First-principles data

Within GGA-PBEsol, Tl2HfBr2I4 (C2/m) is found to have a formation energy per atom of -1.1 eV per atom.